{"compound": "magnesia", "system": "Na_Mg center, defect charge of -1", "method": "DFT-r2SCAN", "remark": "such values missed their lab check, which had only other elements; the frozen core may make Mg's shifts 10 to 20% too large", "initial-state Mg 2p binding-energy shift from the perfect crystal (mean over 9 atoms 2.9 Å from the defect's centre) [eV]": -0.39, "initial-state Mg 2p binding-energy shift from the perfect crystal (mean over 2 atoms 4.2 Å from the defect's centre) [eV]": -0.53}